At the hybrid DFT (HSE06) level, SrLaFeSnO6 (Pc, No. 7) shows a total magnetic moment per atom of 0.00 Bohr magnetons per atom.
According to DFT (r2SCAN), Co6Pd5 (P-1, No. 2) (remark: the magnetic order is undecided) has a total magnetic moment per atom of 1.23 Bohr magnetons per atom.
At the r2SCAN+U level, Zn2MnGeO6 (R3, No. 146) shows a total magnetic moment per atom of 0.30 Bohr magnetons per atom.
According to DFT (r2SCAN), Tm5Ni2Bi (I4/mcm, No. 140) (remark: 4f moments left out) has a total magnetic moment per atom of 0.00 Bohr magnetons per atom.
According to r2SCANh, NaCa23Sn4O32 (Cmmm, No. 65) (remark: the magnetic order is undecided) has a total magnetic moment per atom of 0.02 Bohr magnetons per atom.
According to DFT (r2SCAN), In6TeO12 (R-3, No. 148) has a total magnetic moment per atom of 0.00 Bohr magnetons per atom.
At the DFT (r2SCAN) level, W2Mo (Fmmm, No. 69) shows a total magnetic moment per atom of 0.00 Bohr magnetons per atom.
At the hybrid DFT (HSE06) level, Tb3NS3 (Pnma) (remark: 4f moments left out) shows a total magnetic moment per atom of 0.00 Bohr magnetons per atom.
At the DFT (r2SCAN) level, ZrMnIr (Imma) shows a total magnetic moment per atom of 0.00 Bohr magnetons per atom.
According to r2SCAN+rVV10, TiAs (P63/mmc) has a total magnetic moment per atom of 0.00 Bohr magnetons per atom.
According to r2SCAN+rVV10, calcium diantimonide (C2/m, No. 12) has a total magnetic moment per atom of 0.00 Bohr magnetons per atom.
According to DFT (r2SCAN), TaPd9Sn2 (P4/mmm, No. 123) has a total magnetic moment per atom of 0.00 Bohr magnetons per atom.
According to r2SCAN+rVV10, CsHgBr3 (C2/c, No. 15) has a total magnetic moment per atom of 0.00 Bohr magnetons per atom.
At the DFT (r2SCAN) level, Ca3Pt2In (Fd-3m, No. 227) shows a total magnetic moment per atom of 0.08 Bohr magnetons per atom.
At the r2SCAN+rVV10 level, NbBO4 (I4_1/amd, No. 141) shows a total magnetic moment per atom of 0.00 Bohr magnetons per atom.
According to DFT (r2SCAN), FePd2Au (P4/mmm) has a total magnetic moment per atom of 0.00 Bohr magnetons per atom.